HSE gives a vanadium-for-silicon substitution complexed with a silicon-site vacancy in 4H-SiC [P63mc, No. 186] (lowest-energy structure taken separately for each charge) (remark: the spin is unsure; not checked against measurements) an E_f(strained) − E_f(unstrained) for q = -3 at EF = E_VBM, hydrostatic ΔV/V0 = -1.5% of 148 meV, an E_f(strained) − E_f(unstrained) for q = -3 at EF = E_VBM, hydrostatic ΔV/V0 = +1.5% of -162 meV, a ΔE_form (-2% biaxial strain, (001) plane, q = -3, EF at VBM) of 206 meV, a ΔE_form (+2% biaxial strain, (001) plane, q = -3, EF at VBM) of -890 meV, a formation energy at -1% strain under [100] uniaxial stress relative to the unstrained crystal, charge state -3, energetically most favourable orientation, Fermi level at the valence band maximum of -130 meV and a formation energy at +1% strain under [100] uniaxial stress relative to the unstrained crystal, charge state -3, energetically most favourable orientation, Fermi level at the valence band maximum of -252 meV.

ωB97M-V/C-PCM//B3LYP-D4 gives the rupture of the Si–N linkage of Si(NHSiH3)2(NH2)-NHSiH3, a molecular model of silicon nitride, by HF together with H3PO4 in aqueous medium (associative mechanism, 3 additional explicit waters, preformed etchant complex at 1 mol/L) (remark: this method missed its lab check; ωB97M-V's Si-N barriers are far below those from measured etch rates) an overall free-energy barrier ΔG‡ (25 °C, largest climb from the reactants or any earlier minimum) of 42.6 kJ mol⁻¹ and a lg(k/s⁻¹) per bond from Eyring theory at 25 °C and c(preassociated etchant) = 1 mol/L of 5.3.